| Formula | Symmetry | Functional | Volume [Å³/atom] |
|---|---|---|---|
| CuPtSc | I4mm, #107 | r²SCAN | 16.0 |